Calculated properties

According to r²SCAN+rVV10, Zr₂O in P312 has a net magnetic moment of 0.00 μB/atom. According to r²SCAN+rVV10, the (110) surface plane of AgCu₂PTe₄ in I-42m has a surface energy of 0.45 J/m2. According to DFT-r2SCAN, barium indate in P2₁/c has a density of 4.72 g/cm³, an energy above competing phases of 185 meV/atom and a cohesive energy of 4.70 eV/atom. At the the study of adsorption in HSE06 (starting from r²SCAN's structures) level, the (010) surface plane of CuBeGaTe₃ in Cm (slab: large) (remark: at this coverage) shows an adsorption energy of H by HSE06 of 0.75 eV.